First-principles data

With HSE06 ΔSCF on r2SCAN+rVV10 geometries, we obtain for a surface O atom (bonded to 2 Hf, and to Si of the adsorbate; 0.1 Å above the adsorbate-free surface's top heavy atom) beside reacted SiF4 (split into F3Si (on Hf and O) and F (on Hf)) on bare monoclinic HfO2(001) (coverage 0.95 per nm²) (remark: its lab check passed, but had no case like this; the surface is metastable, as it has a lower form; other products may be lower) an O 1s BE (vs. E_vac of the adsorbate-free surface, one-point calibration to experiment) of 538.07 eV and an O 1s chemical shift referenced to the substrate's own O 1s line of 2.03 eV. Calculations on a surface O atom (bonded to 2 Si, and to Hf of the adsorbate; 1.4 Å below the adsorbate-free surface's top heavy atom) beside intact adsorbed HfCl4 on (101) surface of α-cristobalite SiO2 with NH2 at a coverage of 4.9 nm⁻² (areal coverage of 0.61 per square nanometer) with PBEsol ΔSCF on r2SCAN+rVV10 geometries (remark: its lab check passed, but had no case like this; one of several forms of this termination; the surface is metastable, as it has a lower form) yield an O 1s BE (vs. E_vac of the adsorbate-free surface, one-point calibration to experiment) of 537.05 eV and an O 1s chemical shift referenced to the substrate's own O 1s line of 0.70 eV.